Calculated properties

Q: What does HSE06 give for the half-Heusler TiNiGe(110) surface (11.9 Å film)?
A: The ionization potential is 4.3 eV.

Q: What does PBEsol give for a substitutional Br impurity at the Te site (4-fold site) in Sc3Te4 (Pbam) (1 in 16)?
A: The density of states within about 0.4 eV of the Fermi level is 0.460 states/eV per atom.

Task: estimate the LDA result for a substitutional Se impurity at the Br site in KIBr2 (R-3m) (1 in 14).
Answer: net spin moment of the cell 1 μB and largest spin moment on one atom 0.513 μB

Task: estimate the r2SCAN result for the (100) surface of Ir4Co5 (I4/mmm) (7.7 Å film).
Answer: density of states within about 0.2 eV of the Fermi level 1.130 states/eV per atom, spin polarisation near the Fermi level -28.66 % and largest spin moment on one atom 2.157 μB